Simulation summary

BeHgMg2Te4 [R3m] / DFT (PBEsol) / C13 29.22 GPa / C33 80.74 GPa / C44 10.97 GPa / νH 0.347 / isotropic aggregate VP 3.384 km s⁻¹ / polycrystalline shear wave velocity 1.636 km s⁻¹
LaAg₂Al₂ [I4/mmm], using the LaAg₂Sn₂ cell parameters / HISS / density of electronic states g(E) within roughly 0.2 eV on either side of the Fermi level 0.651 states/eV per atom